Simulation summary

Q: What does ωB97M-V//ωB97X-D3(BJ) give for gaseous GaOI (name: iodooxogallium) (remark: not checked against measurements; probably a little low, as the bonds to iodine come out too short)?
A: The EA_v is 0.86 eV and the anion vertical detachment energy is 2.97 eV.

Q: What does PBE0-D3(BJ)//ωB97X-D3(BJ) give for gaseous GeBr2I (name: dibromoiodogermyl radical) (remark: not checked against measurements; probably a little low, as the bonds to iodine come out too short)?
A: The EA_v is 2.93 eV and the anion vertical detachment energy is 4.09 eV.

Q: What does PBE0-D3(BJ)//ωB97X-D3(BJ) give for gaseous AsI3 (name: arsenic triiodide) (remark: not checked against measurements; probably a little low, as the bonds to iodine come out too short)?
A: The EA_v is 1.33 eV and the anion vertical detachment energy is 3.27 eV.

Q: What does PBE0-D3(BJ)//ωB97X-D3(BJ) give for gaseous FeO (name: iron monoxide) (remark: not checked against measurements)?
A: The EA_v is 1.31 eV, the adiabatic electron affinity (AEA) is 1.38 eV and the anion vertical detachment energy is 1.42 eV.

Task: estimate the CCSD(T)//ωB97X-D3(BJ) result for gaseous WOI (name: iodooxotungsten) (remark: not checked against measurements; probably a little low, as the bonds to iodine come out too short).
Answer: EA_v 1.80 eV

Q: What does B2GP-PLYP-D3(BJ)//ωB97X-D3(BJ) give for gaseous Cr(CO)2 (name: dicarbonylchromium) (remark: not checked against measurements; lacks the spin-orbit correction)?
A: The EA_v is 0.63 eV.

Task: estimate the r²SCAN-D4//ωB97X-D3(BJ) result for gaseous RuI3 (name: ruthenium triiodide) (remark: not checked against measurements; probably a little low, as the bonds to iodine come out too short).
Answer: EA_v 2.81 eV and anion vertical detachment energy 3.58 eV

Q: What does ωB97M-V//ωB97X-D3(BJ) give for gaseous IrO2F2 (name: difluorodioxoiridium) (remark: not checked against measurements; spin-contaminated)?
A: The EA_v is 2.94 eV.

Q: What does r²SCAN-D4//ωB97X-D3(BJ) give for gaseous GaMeI2 (name: diiodo(methyl)gallium) (remark: not checked against measurements; probably a little low, as the bonds to iodine come out too short)?
A: The EA_v is 0.22 eV and the anion vertical detachment energy is 2.45 eV.

Task: estimate the B2GP-PLYP-D3(BJ)//ωB97X-D3(BJ) result for gaseous OsS (name: osmium monosulfide) (remark: not checked against measurements; includes a large, rough spin-orbit shift).
Answer: EA_v 2.18 eV, adiabatic electron affinity (AEA) 2.19 eV and anion vertical detachment energy 2.20 eV

Task: estimate the r²SCAN-D4//ωB97X-D3(BJ) result for gaseous O3 (name: ozone) (remark: not checked against measurements).
Answer: EA_v 2.01 eV and anion vertical detachment energy 2.44 eV

Task: estimate the B2GP-PLYP-D3(BJ)//ωB97X-D3(BJ) result for gaseous C5F10O (name: perfluoro(3-methyl-2-butanone)) (remark: not checked against measurements).
Answer: EA_v 0.74 eV and anion vertical detachment energy 2.27 eV

Task: estimate the B2GP-PLYP-D3(BJ)//ωB97X-D3(BJ) result for gaseous CuClBr (name: bromochlorocopper) (remark: not checked against measurements; the double hybrid and the other functionals disagree).
Answer: EA_v 4.91 eV, adiabatic electron affinity (AEA) 4.94 eV and anion vertical detachment energy 5.08 eV

Q: What does PBE0-D3(BJ)//ωB97X-D3(BJ) give for gaseous MnO3 (name: manganese trioxide) (remark: not checked against measurements)?
A: The EA_v is 3.40 eV and the adiabatic electron affinity (AEA) is 3.45 eV.

Q: What does B2GP-PLYP-D3(BJ)//ωB97X-D3(BJ) give for gaseous GeCl2I2 (name: dichlorodiiodogermane) (remark: not checked against measurements; probably a little low, as the bonds to iodine come out too short)?
A: The EA_v is 1.31 eV and the anion vertical detachment energy is 3.22 eV.

Task: estimate the B2GP-PLYP-D3(BJ)//ωB97X-D3(BJ) result for gaseous MoCp(CO)3 (name: tricarbonyl(cyclopentadienyl)molybdenum) (remark: not checked against measurements).
Answer: EA_v 2.34 eV, adiabatic electron affinity (AEA) 2.71 eV and anion vertical detachment energy 3.03 eV